Simulation summary

Q: What does LDA give for tetragonal (P42/nmc) ZrO2 with Ga on 3.12% of the cation sites and V on 3.12% of the cation sites (stress-free, one quasi-random Zr30GaVO64 cell) (remark: not checked against measurements)?
A: The mean optical dielectric constant is 5.63.

Task: estimate the HSE06//r2SCAN+rVV10 result for a lone osmium adatom on otherwise adsorbate-free β-Si3N4(0001) (remark: the same calculation in r2SCAN+rVV10 missed its lab check on barriers; the surface is metastable, as it has a lower form).
Answer: surface migration energy by the hopping mechanism, easiest direction 2.866 eV

Task: estimate the PBEsol on HSE06 geometries result for Ge substituting for Zr neighboring Ge substituting for Zr (Ge_{Zr}–Ge_{Zr}) in monoclinic zirconium oxide (charge -1, spin 1/2, about C1 symmetry, nucleus: O with 1 Ge at 1.84 Å and 2 Zr at 2.07 to 2.15 Å, 1.84 Å from the atom with the most spin) (remark: this charge is never the stable one).
Answer: isotropic part of the ¹⁷O hyperfine tensor -44.1 MHz, axial component of the ¹⁷O hyperfine tensor, (A∥ − A_iso)/2 -13.2 MHz, ¹⁷O nuclear quadrupole coupling e²Qq/h -3.53 MHz and Voronoi spin population of the atom 0.082 electrons

Q: What does PBEsol + Kubo-Greenwood give for Ti randomly substituted for Al in rhodium aluminide (Pm-3m, #221) (6.1 per 100 lattice sites, or 12% of the Al sites, atoms at rest, averaged over directions) (remark: the extrapolation to zero broadening is over 20% unsure)?
A: The ρ_0 is 75.5 μΩ cm and the specific residual resistivity of the defects ρ_0/c is 12 μΩ cm per % of sites.

Q: What does PBE0-D3(BJ)/SMD//B3LYP-D4 give for cleavage of the In–O bond of In(OH)2(H2O)–OSi(OH)3, a molecular model of indium silicate, by HF together with H3O⁺ in water (3 further explicit waters, etchant at 1 mol/L, its parts already together, a path on which the metal first binds the new group) (remark: this method missed its lab check; the metal has fewer neighbors than in many solids, so may react far more easily than its film; the metal may hold too few waters; ωB97M-V's barriers on metals are below measured ones; forms with a further bridge, which can be much lower, were left out)?
A: The Gibbs free energy barrier at 25 °C (largest rise from the reactants or any preceding minimum) is 47.3 kJ mol⁻¹ and the log10 of the per-bond transition state theory rate in s⁻¹ at 25 °C with 1 M preformed etchant complex is 4.5.

Q: What does ωB97M-V/SMD//B3LYP-D4 give for the fourth transition state in the aqueous cleavage of the Si-N bond of Si(CH3)(NH2)2-NHSiH3 (a cluster model of SiCN) by F⁻ with NH4⁺ (3 further explicit waters, etchant at 1 mol/L, its parts already together, associative path; at this point: Si-N breaks)?
A: The Si-N Wiberg bond order (bond to the leaving group) is 0.18, the intrinsic atomic orbital partial charge on the central silicon atom is 1.75 e and the IAO atomic charge on the departing N atom is -0.98 e.

Q: What does HISS give for an O vacancy holding one H in amorphous In-W-Zn oxide (In:W:Zn = 3:1:2) (mean over sites) (remark: a learned potential made the glass; not checked against measurements)?
A: The lowest activation energy for one-step transfer of H from metal to oxygen forming OH, charge +1 is 1.28 eV and the minimum single-hop migration barrier of H among metal sites, q = +1 is 1.31 eV.

Task: estimate the B3LYP-D4/C-PCM result for the first transition state in the aqueous oxidation of the Si-Si bond of Si(OH)F-Si on an edge of a ten-atom cage cut from silicon and capped with H, as on a (100) face (a cluster model of silicon) by peracetic acid with HF (3 further explicit waters, etchant at 1 mol/L, its parts already together, multistep oxidation; at this point: Si-O forms and H transfer).
Answer: d(Si–Si) for the bond to the leaving group 2.357 Å, modulus of the imaginary frequency ω_i 326 cm⁻¹, forming Si–O bond distance 2.155 Å and forming bond–leaving group bond angle 84 degrees

Task: estimate the RPBE result for N diffusion along the coincidence interface of Cu(111) with N-terminated WC-type TaN(0001) (matched at 4:3 surface cells, rotated by 30°, TaN strained by -0.6% and -0.6%) (remark: the same calculation in r2SCAN missed its lab check; an idealized interface).
Answer: relative energy of substitutional N, referenced to the most stable N state there 0.00 eV and interstitial N energy relative to the most stable N site there 0.00 eV

Task: estimate the rev-vdW-DF2 result for the reaction 5 Ti(N(CH3)2)2Cl2(g) + 19 SiH2Cl2(g) → Ti5Si3(s) + 16 SiHCl3(g) + 10 CH3NCH2(g) + 16 H2(g) (remark: this method missed its lab check, putting depositions too far uphill).
Answer: electronic reaction energy ΔE_r 15.57 eV, free energy change of the reaction at 200 °C, 1 bar of each gas 3.53 eV, free energy change of the reaction at 300 °C, 1 bar of each gas 1.48 eV and free energy change of the reaction at 400 °C, 1 bar of each gas -0.60 eV

Task: estimate the r2SCAN result for a Ga vacancy neighboring In substituting for Ga (V_{Ga}–In_{Ga}) in β-gallia (charge -3, on the Ga site with 4 O at 1.84 to 1.87 Å, the Ga site with 4 O at 1.84 to 1.87 Å, the Ga site with 4 O at 1.84 to 1.87 Å and the Ga site with 6 O at 1.94 to 2.08 Å, atom: O with 3 Ga at 1.98 to 2.02 Å and 1 In at 2.11 Å, 1.9 Å from the defect).
Answer: ground-state Bader charge of O -1.32 e and change in O Bader charge relative to the perfect crystal -0.01 e

Q: What does r2SCAN molecular dynamics give for the recoil ejection of H from the surface of α-Al2O3(0001) covered by 15.3 bridging OH groups per nm² (kick along the outward normal to the H atom, which has 1 H-O bond to the surface and is outermost, 1.37 nm² cell at 0 K, one trajectory after a recoil of 5.321 eV)?
A: The magnetic moment from the spin density inside the H's atomic spheres at a simulation time of 1.87 fs is 0.00 μB, the magnetic moment from the spin density inside the H's atomic spheres at a simulation time of 4.96 fs is 0.29 μB, the magnetic moment from the spin density inside the H's atomic spheres at a simulation time of 10.49 fs is 0.36 μB, the magnetic moment from the spin density inside the H's atomic spheres at a simulation time of 17.9 fs is 0.38 μB and the magnetic moment from the spin density inside the H's atomic spheres at a simulation time of 26.05 fs is 0.38 μB.

Q: What does RPBE//rev-vdW-DF2 give for AlCl2* → AlCl* + Cl* on the Al-terminated NiAl(100) surface (remark: this method puts whole depositions too far uphill)?
A: The energy change of the surface reaction, each species adsorbed on its own is -0.66 eV.

Task: estimate the r2SCAN+rVV10 result for the band of the C-H stretch of CH3 bonded to three Mo (the highest in wavenumber of 3 such; one mode per cell) at the reacting site after the step InMe3 → InMe2* + Me* on pristine Mo(110) (1.1 nm² cell) (remark: the product may have lower forms).
Answer: average length of the bonds undergoing the stretching vibration 1.110 Å and bond-parallel Cartesian force constant k_∥ between the two bonded atoms 26.4 eV/Å²

Q: What does r2SCAN+rVV10//rev-vdW-DF2 give for the reaction chd* → cyclo[CH2CHCHCHCHCH]* + H* on Ir(111) precovered with 2.5 Me-amd per nm² (1.61 nm² cell, Me-amd: N,N'-dimethylacetamidinate, chd: 1,3-cyclohexadiene) (remark: the same calculation in rev-vdW-DF2 missed its lab check on clean surfaces' barriers; the clean surface's cell may differ in width)?
A: The transition-state energy relative to that on the clean surface, both referenced to the gas phase is 1.17 eV.

Q: What does harmonic transition-state theory on r2SCAN+rVV10//rev-vdW-DF2 give for the reaction SiClOCH(CH3)2* → SiOCH(CH3)2* + Cl* on Si/Ti-terminated C54-TiSi2(131) (axes a < b < c) (remark: the same calculation in rev-vdW-DF2 missed its lab check on barriers; no saddle, and the path may rise further)?
A: The 200 °C forward rate constant, log10(k/s⁻¹) is 12.0, the 300 °C forward rate constant, log10(k/s⁻¹) is 12.1, the 400 °C forward rate constant, log10(k/s⁻¹) is 12.2 and the 300 °C reverse rate constant per site at unit coverages, log10(k/s⁻¹) is 7.9.

Task: estimate the r2SCAN result for an Zn atom inserted into amorphous WSi2 (relaxed from the largest voids, mean over sites) (remark: a learned potential made the glass).
Answer: q_Bader(Zn) at the lowest-barrier saddle point 0.11 e, volume assigned to zinc by Bader partitioning at the transition state of the lowest-activation-energy hop 13.0 Å^3, magnetic moment of Zn at the saddle point of the lowest-barrier hop 0 μB and first-neighbor distance of Zn at the saddle of the hop with the lowest activation energy 2.34 Å

Q: What does ωB97M-V/C-PCM//B3LYP-D4 give for HF2⁻-induced splitting of Si(OSiH3)(OH)2-OSiH3 (SiO2 model cluster) at its Si–O bond under aqueous conditions (2 further explicit waters, etchant at 1 mol/L, associative path) (remark: this method missed its lab check)?
A: The Gibbs free energy of association of the separated reactants into the reactant complex at 25 °C is 9.9 kJ mol⁻¹, the ΔG of TS1 for Si-F bond formation at 25 °C with respect to the separate reactants is 44.0 kJ mol⁻¹, the Gibbs free energy at 25 °C of adduct intermediate Int1 referenced to the infinitely separated reactants is 30.0 kJ mol⁻¹, the ΔG(IM2) relative to isolated reactants (adduct, T = 25 °C) is 36.4 kJ mol⁻¹, the G_rel of the 3rd TS (Si-O bond-breaking step, T = 25 °C, zero at isolated reactants) is 36.5 kJ mol⁻¹ and the Gibbs free energy of the product complex relative to the separated reactants at 25 °C is 12.9 kJ mol⁻¹.

Task: estimate the G0W0@ωB97X-D3(BJ)//ωB97X-D3(BJ) result for gaseous AlF2I (name: difluoroiodoaluminium) (remark: not checked against measurements).
Answer: electron binding energy of occupied level 8, numbered downward from the highest with degenerate levels taken together 36.8 eV

Q: What does r2SCAN give for an O atom (bonded to 3 In; 2.55 Å from the defect) at an O vacancy holding two H (charge +2; as one H on metal and a hydroxyl; the missing O was bonded to 3 In and 1 Ga; nearest metals In at 2.1 Å, Ga at 2.2 Å, In at 2.2 Å, In at 2.5 Å and In at 3.4 Å) in non-crystalline In-Ga oxide of metal composition In:Ga = 3:1 (remark: such values missed their lab check; a learned potential made the glass)?
A: The ¹⁷O NMR quadrupolar coupling parameter C_Q is 5.89 MHz and the EFG tensor asymmetry is 0.45.

Task: estimate the RPBE on r2SCAN+rVV10 geometries result for one Pb atom on free-standing monolayer 1H-MoS2 with two neighbouring empty S columns (remark: not checked against measurements).
Answer: barrier to cross the sheet from its landing position 3.95 eV

Q: What does RPBE//r2SCAN+rVV10 give for the etch step (*Si)2SiBr2 → the surface without it + SiBr2(g) (SiBr2 leaving; once the site has reacted with 1 Br2) on Br-terminated Si(100)-(2×1), one Br per dimer atom (1.18 nm² cell) (remark: r2SCAN+rVV10 missed its lab check on barriers; includes the strain of a crowded layer; one ligand starts as a bridge to another atom; other bonds change too)?
A: The kinetic barrier is 0.80 eV, the energy barrier of the back reaction from the adsorbed products is 1.90 eV and the effective barrier including desorption, defined as the largest rise from any state to a later state is 0.80 eV.

Q: What does LAK on r2SCAN geometries give for an In atom (neighbours O at 2.16, 2.18, 2.22, 2.24 and 2.37 Å; H at 1.77 Å; nearest metal Ga at 2.89 Å; 1.77 Å from the defect) at interstitial H (charge -1; as H on metal; nearest metals In at 1.8 Å, In at 2.7 Å, Zn at 2.8 Å, Zn at 2.9 Å and Zn at 3.5 Å) in amorphous multicomponent oxide with In, Ga and Zn cations in a mole ratio of 2:1:1 (remark: such values missed their lab check, which had only other elements; a learned potential made the glass; usually not the lowest form at this charge)?
A: The ¹¹⁵In NQCC (C_Q) is -209 MHz and the EFG tensor asymmetry is 0.47.

Q: What does r2SCAN give for substitutional C on an O site with added H near the amorphous HfO2/amorphous In3GaZn2O8 interface (0.5 Å into the amorphous In3GaZn2O8 from interface 1) (remark: one site in one model; one charge is only metastable; the passivant doesn't stay bonded at the defect; includes a wider rearrangement of the stack; the same calculation in HSE06 missed its lab check)?
A: The trap energy E_T − E_V for the +3/+2 transition, with respect to the a-In3GaZn2O8 valence band is 2.33 eV.

Q: What does PBE0-D3(BJ)//ωB97X-D3(BJ) give for the gas-phase dissociative ionization e⁻ + Ti(vinyl)(NMe2)3 → Ti(vinyl)(NMe2)2 + NMe2⁺ (rearranged) + 2 e⁻ (remark: not checked against measurements)?
A: The thermochemical threshold at 0 K is 9.19 eV.

Task: estimate the HSE06 result for Os substituting for Hf (Os_{Hf}) in m-hafnium dioxide (charge +1, spin 3/2, about C1 symmetry, nucleus: Hf with 7 O at 2.03 to 2.33 Å, 3.37 Å from the atom with the most spin) (remark: hardly checked against measurements for such a metal; the isotropic part lacks core polarization).
Answer: ¹⁷⁷Hf principal hyperfine coupling constant (smallest in magnitude) 6.89 MHz, hafnium-177 hyperfine interaction tensor eigenvalue with the middle absolute value 7.33 MHz and ¹⁷⁷Hf HFC principal value A_ii (greatest in magnitude) 8.69 MHz

Task: estimate the ωB97M-V/C-PCM//B3LYP-D4 result for the aqueous cleavage of the Ga-N bond of GaCl2(H2O)-NHGa(OH)2(H2O) (a cluster model of GaN) by HF (3 further explicit waters, etchant at 1 mol/L, a path on which the metal first binds the new group) (remark: this method missed its lab check; the change with temperature is unreliable; the metal has fewer neighbors than in many solids, so may react far more easily than its film; the metal may hold too few waters; ωB97M-V's barriers on metals are below measured ones; forms with a further bridge, which can be much lower, were left out).
Answer: log10 of the per-bond transition state theory rate in s⁻¹ at 80 °C in 1 M etchant 6.4

Task: estimate the RPBE result for a single In adatom on bare TaC(100) (unreacted with the surface) (remark: the same calculation in r2SCAN+rVV10 missed its lab check).
Answer: −E_ads, relative to the free atom (positive for stable adsorption) 1.70 eV

Task: estimate the HSE06 on r2SCAN geometries result for an O atom (bonded to 2 In and 1 Ga; to 1 In and 2 Ga without the defect; 1.51 Å from the defect) at an O vacancy (charge +2; the missing O was bonded to 1 In and 2 Ga; nearest metals Ga at 2.1 Å, In at 2.1 Å, Ga at 2.6 Å, Ga at 3.0 Å and In at 3.5 Å) in amorphous In-Ga-Zn oxide (In:Ga:Zn = 1:4:1) (remark: such values missed their lab check; a learned potential made the glass).
Answer: ¹⁷O NMR quadrupolar coupling parameter C_Q 5.16 MHz

Task: estimate the ωB97M-V//ωB97X-D3(BJ) result for the gas-phase dissociative electron attachment e⁻ + TiH(iPr)3 → TiH(iPr)2⁻ (rearranged) + iPr (remark: not checked against measurements).
Answer: thermochemical threshold at 0 K 1.62 eV

Task: estimate the HSE06 on r2SCAN+rVV10 geometries result for tetragonal (P42/nmc) Hf0.5Zr0.5O2 with Al on 6.25% of the cation sites and P on 6.25% of the cation sites (stress-free, one quasi-random Hf14Zr14Al2P2O64 cell) (remark: the same calculation in r2SCAN+rVV10 missed its lab check; the tetragonal cell is distorted, and is tetragonal only on average).
Answer: energy difference from the polar Pca2_1 phase, E − E(Pca2_1) -98.0 meV per formula unit

Q: What does ωB97M-V/SMD//B3LYP-D4 with 12 explicit outer waters and a learned potential's vibrations give for the aqueous conversion of [VO(C4H4O6)(OH)(H2O)2] (octahedral, singlet, ligand bound by 1 alcohol O and 1 carboxyl O, protonated at alcohol O and carboxyl O) to [VO(C4H5O6)(OH)2] (tetrahedral, singlet, ligand bound by 1 alcohol O, protonated at alcohol O and carboxyl O ×2) (balanced by liquid water; ligand, in any protonation state: L-tartrate) (remark: not checked against measurements; unsure by about 10 kJ/mol)?
A: The standard free energy change ΔG° at 25 °C is 10.0 kJ mol⁻¹.